intermetallic Ni₃Sn₄ in C2/m, No. 12, (201̄) facet, without spin polarization
functional: DFT-r2SCAN
specific surface energy: 1.04 J m-2

intermetallic PaHfTc₂ in Fm3̄m, No. 225, (331) facet
functional: r2SCAN+rVV10
specific surface energy: 2.19 J m-2

calcium iron nitride (Ca₂Fe₂N₃) in C2/m, No. 12, (111) facet
functional: DFT-r2SCAN
specific surface energy: 1.13 J m-2

intermetallic TaIr₅Al₄ in P4/mmm, No. 123, (110) facet
functional: r2SCAN+rVV10
specific surface energy: 2.84 J m-2

bismuth iron oxide (Bi₂FeO₆) in P4₂/mnm, No. 136, (001) facet
functional: DFT-r2SCAN
specific surface energy: 0.43 J m-2

barium aluminum silicide (Ba₂Al₇Si) in P4mm, No. 99, (112) facet
functional: DFT-r2SCAN
specific surface energy: 0.76 J m-2

intermetallic SrZnBi₂ in I4/mmm, No. 139, (116) facet
functional: r2SCAN+rVV10
specific surface energy: 0.66 J m-2

tantalum germanide (Ta₂Ge) in I4/mcm, No. 140, (111) facet
functional: DFT-r2SCAN
specific surface energy: 2.16 J m-2

intermetallic La₃Zn₁₁ in Immm, No. 71, (011) facet
functional: r2SCAN+rVV10
remark: perhaps lowered by a distortion
specific surface energy: 1.27 J m-2

iron gallium oxide (FeGaO₄) in P2₁/c, No. 14, (211̄) facet
functional: DFT-r2SCAN
specific surface energy: 1.23 J m-2

V₅GeSi₂ in I4/mcm, No. 140, (213) facet
functional: DFT-r2SCAN
specific surface energy: 2.32 J m-2

intermetallic La₆CoPb₂ in Fm3̄m, No. 225, (110) facet, without spin polarization
functional: DFT-r2SCAN
specific surface energy: 0.73 J m-2

copper indium selenide (CuIn₃Se₅) in P1, No. 1, (110) facet
functional: r2SCAN+rVV10
specific surface energy: 0.57 J m-2

Na₈Si₇O₁₈ in R3̄m, No. 166, (112̄0) facet
functional: DFT-r2SCAN
specific surface energy: 1.05 J m-2

radium cobalt oxide (Ra₄CoO₆) in R3̄c, No. 167, (011̄2) facet, without spin polarization
functional: r2SCAN+rVV10
specific surface energy: 0.88 J m-2

LiSCN in Pnma, No. 62, (111) facet
functional: DFT-r2SCAN
specific surface energy: 0.12 J m-2

intermetallic TaNb₆In in Pm3̄, No. 200, (312) facet
functional: DFT-r2SCAN
specific surface energy: 2.47 J m-2

hafnium zinc nitride (Hf₃ZnN) in Cmcm, No. 63, (011) facet
functional: r2SCAN+rVV10
specific surface energy: 2.35 J m-2

27R-SiC in R3m, (10-11) surface
functional: DFT-r2SCAN
remark: may be polar
specific surface energy: 3.34 J m-2
observed: SiC (hexagonal, P63mc): mean surface energy = 3 J/m²

bismuth palladium oxide (BiPd₂O₄) in P1̄, No. 2, (11̄0) facet
functional: DFT-r2SCAN
specific surface energy: 0.85 J m-2

nickel rhodium germanide (Ni₃RhGe₂) in Pmc2₁, No. 26, (001) facet, without spin polarization
functional: DFT-r2SCAN
specific surface energy: 1.79 J m-2

lithium zirconium oxide (Li₄Zr₃O₈) in P2/c, No. 13, (100) facet
functional: DFT-r2SCAN
specific surface energy: 1.15 J m-2

gallium selenide (Ga₂Se₃) in P3̄m1, No. 164, (011̄1) facet
functional: r2SCAN+rVV10
remark: perhaps lowered by a distortion
specific surface energy: 0.16 J m-2

CePdAs in P63/mmc, (20-23) surface
functional: DFT-r2SCAN
specific surface energy: 1.18 J m-2